Simulation summary

## hydroxylated (-111) face of monoclinic-phase HfO2 with singly coordinated OH at 2.3 nm⁻² and bridging OH at 2.3 nm⁻², band of the antisymmetric Hf-O stretch of OH bonded to two Hf (mixed with the Hf-F stretch of F bonded to Hf and W; one mode per cell) at the reacting site after the step O-H* + WF6 → O-WF5* + HF, computational cell 1.3 nm² in area
PBEsol results
remark: not checked against measurements; other bonds also changed, which the equation doesn't show; the product may have lower forms; less sure, as it couples to atoms that were held
out-of-plane IR intensity per cell: 6.4 km/mol

## (2×1)-reconstructed Si(100) surface with each dimer atom capped by a single H, band of the bend of CH bonded to two C (mixed with the C-C stretch of CH bonded to two C; the 4th highest in wavenumber of 9 such; one mode per cell) at the reacting site after the step Si-H* + SiPh(OMe)3 → Si-SiPh(OMe)2* + MeOH, computational cell 1.2 nm² in area
PBEsol results
remark: not checked against measurements; the product may have lower forms; rough, from few k-points
infrared intensity per cell, sum of the two in-plane polarizations: 3.7 km/mol

## SiO2(101) (α-cristobalite, 4.9 single silanols/nm²), band of the O-H stretch of hydrogen-bonded OH bonded to Si (the lower in wavenumber of 2 such; one mode per cell) at the reacting site after the step O-Ru(EtCp)* + N2H4 → O-Ru(NHNH2)* + EtCpH (earlier: Ru(EtCp)(dmpd) binds at O-H and loses dmpd as Hdmpd; dmpd = 2,4-dimethylpentadienyl), computational cell 1.6 nm² in area
PBEsol results
remark: not checked against measurements; the product may have lower forms
out-of-plane IR intensity per cell: 600 km/mol

## Si0.5Ge0.5(100) decorated with OH on each dimer's Si atom and H on its Ge atom, zigzag along the row, band of the C-H stretch of CH3 bonded to N (one mode per cell) at the reacting site after the step O-H* + Hf(NMe2)4 → O-Hf(NMe2)3* + HNMe2, computational cell 1.2 nm² in area
r²SCAN+rVV10 results
remark: not checked against measurements; one random arrangement of the alloy; the product may have lower forms
out-of-plane IR intensity per cell: 0.0 km/mol

## GaAs(110), with one OH on each top Ga and one H on each top As, band of the bend of OH bonded to Ga (the higher in wavenumber of 2 such; 2 modes per cell) at the reacting site after the step O-H* + MoO2Cl2 → O-MoO2Cl* + HCl, 1.4 nm² cell
PBEsol results
remark: not checked against measurements; the product may have lower forms; rough, from few k-points
infrared intensity per cell, sum of the two in-plane polarizations: 250 km/mol

## hydroxylated hexagonal La2O3(0001) with 10.0 × 10¹⁴ OH per cm², band of the O-H stretch of hydrogen-bonded OH bonded to three La (one mode per cell) at the reacting site after the step O-H* + MoO2Cl2 → O-MoO2Cl* + HCl, computational cell 1.2 nm² in area
PBEsol results
remark: not checked against measurements; one of several forms of this termination; the product may have lower forms; rough, from few k-points
infrared intensity per cell, sum of the two in-plane polarizations: 390 km/mol

## bare Ru(0001), band of the rock of CH3 bonded to N (the 2nd highest in wavenumber of 3 such; one mode per cell) at the reacting site before the step NMe2* → NMe* + CH3* (earlier: NMe2 is adsorbed alone), 1.0 nm² cell
r²SCAN+rVV10 results
remark: not checked against measurements
out-of-plane IR intensity per cell: 0.0 km/mol

## hydroxylated α-Al2O3(1-102) slab bearing 4.1 terminal and 4.1 bridged OH per square nanometer of surface, band of the rock of CH3 bonded to Si (mixed with the antisymmetric Si-C stretch of CH3 bonded to Si; the 3rd highest in wavenumber of 3 such; 2 modes per cell) at the reacting site after the step O-H* + SiMe3(NMe2) → O-SiMe3* + HNMe2, computational cell 1.2 nm² in area
PBEsol results
remark: not checked against measurements; the product may have lower forms; rough, from few k-points
infrared intensity per cell, sum of the two in-plane polarizations: 3.8 km/mol

## a-InGaZnO4 surface at a coverage of 6.9 OH/nm², band of the symmetric N-C stretch of CH2 bonded to C and N (mixed with the C-C stretch of CH3 bonded to C; rock of CH3 bonded to C; the higher in wavenumber of 2 such; one mode per cell) at the reacting site before the step O-H* + O-SiH2(NEt2)* → (O)2SiH2* + HNEt2 (earlier: SiH2(NEt2)2 binds at O-H and loses NEt2 as HNEt2), computational cell 1.2 nm² in area
rev-vdW-DF2 results
remark: not checked against measurements; one small patch, and a learned potential made the glass
out-of-plane IR intensity per cell: 10 km/mol

## clean Si0.25Ge0.75(001)-(2×1) surface, band of the symmetric Si-H stretch of SiH3 bonded to Si (one mode per cell) at the reacting site after the step SiH4(g) → SiH3* + H* (at the two atoms of one dimer (bare Si and bare Si)), computational cell 2.5 nm² in area
r²SCAN+rVV10 results
remark: not checked against measurements; the product may have lower forms
out-of-plane IR intensity per cell: 8.4 km/mol

## β-Si3N4(0001) with surface densities of 6.0 nm⁻² for NH2 and 6.0 nm⁻² for NH, band of the rock of NH2 bonded to Si (3 modes per cell) at the reacting site after the step N-H* + Hf(MeCp)2Me(OMe) → N-Hf(MeCp)2(OMe)* + CH4, computational cell 1.5 nm² in area
PBEsol results
remark: not checked against measurements; the product may have lower forms; rough, from few k-points
infrared intensity per cell, sum of the two in-plane polarizations: 300 km/mol

## TiN(111) with 1 ML O in the next-layer N positions and H on one third of the O, band of the skeletal bend at Ti bonded to three N and three O (mixed with the motion of the slab's own bonds; 4 modes per cell), computational cell 0.9 nm² in area
PBEsol results
remark: not checked against measurements; an idealized termination; less sure, as it couples to atoms that were held
out-of-plane IR intensity per cell: 0.0 km/mol

## GaN(10-10) with all Ga on-top sites singly occupied by NH2 and all N on-top sites by H, band of the symmetric Si-C stretch of CH3 bonded to Si (one mode per cell) at the reacting site after the step N-H* + SiMe3(NMe2) → N-SiMe3* + HNMe2, computational cell 1.0 nm² in area
PBEsol results
remark: not checked against measurements; another conformer than in r2SCAN+rVV10; the product may have lower forms
out-of-plane IR intensity per cell: 0.0 km/mol

## clean Mo(110), band of the symmetric Mo-C stretch of CH3 bonded to three Mo (one mode per cell) at the reacting site after the step InMe3 → InMe2* + Me*, computational cell 1.1 nm² in area
rev-vdW-DF2 results
remark: not checked against measurements; the product may have lower forms
out-of-plane IR intensity per cell: 0.0 km/mol

## AlN(10-10) with all Al on-top sites singly occupied by NH2 and all N on-top sites by H, band of the antisymmetric N-C stretch of CH3 bonded to N (the higher in wavenumber of 2 such; 2 modes per cell) at the reacting site after the step N-H* + Hf(NMe2)4 → N-Hf(NMe2)3* + HNMe2, computational cell 0.9 nm² in area
PBEsol results
remark: not checked against measurements; the product may have lower forms; rough, from few k-points
infrared intensity per cell, sum of the two in-plane polarizations: 81 km/mol